Computed values

We ran DFT-r2SCAN on an O atom (bonded to 2 Ga and 1 Zn; 3.00 Å from the defect) at interstitial H (charge -1; as H on metal; nearest metals Ga at 1.5 Å, Ga at 2.5 Å, Ga at 2.8 Å, Ga at 2.9 Å and Ga at 2.9 Å) in amorphous Ga-Zn-O with Ga:Zn = 5:1 (remark: not checked against measurements; a learned potential made the glass; usually not the lowest form at this charge; includes a lasting rearrangement of the glass; without the cell's charged background, about 0.2 eV higher per unit of positive charge; with the core hole its sign may differ) and found that its initial-state chemical shift of the O 1s binding energy from its mean in the defect-free film is -0.36 eV and its initial-state oxygen 1s core-electron binding energy minus that of the same atom without the defect is -0.13 eV.